First-principles data

| Formula | Symmetry | System | Method | Remark | Resistivity at 300 K [μΩ cm] |
|---|---|---|---|---|---|
| Ru2CuAl3 | P4/mmm | - | GGA-PBEsol | - | 8.5 |
| Lu2N | R-3m | - | r2SCAN meta-GGA | - | 36.5 |
| tetragonal TiRh2Li | P4/mmm, #123 | - | GGA-PBEsol | - | 6.4 |
| tetragonal Sc2Zn | I4/mmm, #139 | - | GGA-PBEsol | - | 81.6 |
| tetragonal ZrNb2Pt | P4_2/mmc, #131 | - | r2SCAN meta-GGA | - | 39.0 |
| tetragonal Nb4CN | I-4m2, #119 | - | GGA-PBEsol | doubtful | 97.3 |
| tetragonal PtNiCu2 | I4/mmm, #139 | - | r2SCAN meta-GGA | - | 6.1 |
| monoclinic Sr2ZnIn3 | Cm, #8 | constrained to the Sr2MgIn3 lattice | r2SCAN meta-GGA | - | 44.1 |